compound, space group, system, functional, remark, result
Sr2Hf3O8, C2/m, Hf-on-Sr antisite defect, r2SCAN with HSE06 band edges, further charges may be stable, emission linewidth at room temperature for hole capture by the +1 charge state 0.71 eV
Mg2GeSiN4, Pmn21, vacancy on the Ge sublattice, r2SCAN with HSE06 band edges, -, emission linewidth at room temperature for hole capture by the -2 charge state 0.49 eV
lanthanum oxyselenide (La2O2Se), P-3m1, N incorporated on the O sublattice, r2SCAN with HSE06 band edges, -, emission linewidth at room temperature for electron capture by the 0 charge state 0.44 eV
pyrope (Mg3Al2Si3O12), -, Al-on-Si antisite defect, r2SCAN with HSE06 band edges, further charges may be stable, emission linewidth at room temperature for electron capture by the 0 charge state 0.88 eV
Ba2Ti4O9F2, C2/m, "F on O's site, site 4i at 0.12 0 0.35", r2SCAN with HSE06 band edges, further charges may be stable, emission linewidth at room temperature for hole capture by the 0 charge state 0.65 eV
zircon-type calcium chromate, -, Cl incorporated on the O sublattice, r2SCAN with HSE06 band edges, -, emission linewidth at room temperature for hole capture by the 0 charge state 0.61 eV
calcium metagermanate perovskite, Pnma, Li incorporated on the Ca sublattice, r2SCAN with HSE06 band edges, -, emission linewidth at room temperature for electron capture by the 0 charge state 0.65 eV
MgGaF5, C2221, Si on Ga's site, r2SCAN with HSE06 band edges, further charges may be stable, emission linewidth at room temperature for hole capture by the 0 charge state 0.95 eV
Zn3WN4, Pmn21, "C on N's site, site 4b at 0.24 0.67 0.62", r2SCAN with HSE06 band edges, further charges may be stable, emission linewidth at room temperature for electron capture by the 0 charge state 0.38 eV
bismuth orthoborate (BiBO3), P21/c, "N incorporated on the O sublattice, site 4e at 0.26 0.02 0.36", r2SCAN with HSE06 band edges, -, emission linewidth at room temperature for electron capture by the 0 charge state 0.69 eV
rubidium lanthanum tungstate (RbLaW2O8), C2/m, "vacancy on the O sublattice, site 4i at 0.49 0 0.65", r2SCAN with HSE06 band edges, -, emission linewidth at room temperature for hole capture by the +1 charge state 0.68 eV
α-tin selenide, -, Sn-on-Se antisite defect, HSE, -, emission linewidth at room temperature for hole capture by the -1 charge state 0.21 eV
α-bismuth oxide, -, "N incorporated on the O sublattice, site 4e at 0.28 0.2 0.21", r2SCAN with HSE06 band edges, -, emission linewidth at room temperature for electron capture by the 0 charge state 0.49 eV
ErMoO4F, P21/c, vacancy on the F sublattice, r2SCAN with HSE06 band edges, further charges may be stable, emission linewidth at room temperature for hole capture by the 0 charge state 0.75 eV
CsTmS2, R-3m, Mg on Tm's site, r2SCAN+rVV10 with HSE06 band edges, -, emission linewidth at room temperature for electron capture by the 0 charge state 0.49 eV
calcium selenogallate (CaGa2Se4), Fddd, Ga self-interstitial, r2SCAN with HSE06 band edges, further charges may be stable, emission linewidth at room temperature for electron capture by the +3 charge state 0.56 eV
α-ZnP2O6, C2/c, "O vacancy, site 8f at 0.15 0.49 0.46", r2SCAN with HSE06 band edges, further charges may be stable, emission linewidth at room temperature for hole capture by the -1 charge state 0.87 eV
Cu2MgO4, I41/a, vacancy on the O sublattice, r2SCAN with HSE06 band edges, further charges may be stable, emission linewidth at room temperature for electron capture by the +2 charge state 0.26 eV
SrCaO2, I41/amd, O self-interstitial, r2SCAN with HSE06 band edges, -, emission linewidth at room temperature for hole capture by the -2 charge state 0.69 eV
monoclinic InSe, C2/m, N on Se's site, r2SCAN+rVV10 with HSE06 band edges, -, emission linewidth at room temperature for electron capture by the 0 charge state 0.36 eV
BaTi2F10, C2/c, Y incorporated on the Ba sublattice, r2SCAN with HSE06 band edges, further charges may be stable, emission linewidth at room temperature for hole capture by the 0 charge state 0.75 eV
orthorhombic perovskite praseodymium indate, -, Mg incorporated on the In sublattice, r2SCAN with HSE06 band edges, -, emission linewidth at room temperature for electron capture by the 0 charge state 0.58 eV
strontium orthogermanate (Sr2GeO4), P21/c, "N incorporated on the O sublattice, site 4e at 0.28 0.52 0.06", HSE, -, emission linewidth at room temperature for hole capture by the -1 charge state 0.68 eV
ScGa3N4, Cm, Ga-on-Sc antisite defect, DD-RSH-CAM, -, emission linewidth at room temperature for electron capture by the +1 charge state 0.55 eV